First-principles data

Within r2SCAN, Al$_{4}$Mg$_{5}$Na$_{2}$P$_{8}$ (#1) is found to have a calculated band gap of 2.0 eV. Al$_{2}$Ca$_{2}$Ge$_{2}$Te (#186) was studied in HSE06, where its calculated band gap equals 0.3 eV. Within r²SCAN+rVV10, α-quartz O$_{2}$Si (#154) is found to have a calculated band gap of 6.6 eV. In experiments on it, the band gap is 9.0 eV (quartz, approximate). BeIr$_{10}$Zn$_{9}$ (#8) was studied in r2SCAN, where its calculated band gap equals 0.0 eV. Ba$_{9}$Ni$_{4}$O$_{27}$Sn$_{5}$ (#166) was studied in HSE06, where its calculated band gap equals 3.3 eV. Within HSE06, wurtzite BrLi (#186) is found to have a calculated band gap of 6.2 eV. Measurements on BrLi (Fm-3m) find a band gap of 7.9 eV. CsRb2CaH5 (Immm) was studied in G0W0 with spin-orbit coupling, where its calculated band gap equals 5.7 eV. NiO$_{4}$Zn$_{2}$ (#91) was studied in r²SCAN+U, where its calculated band gap equals 1.0 eV.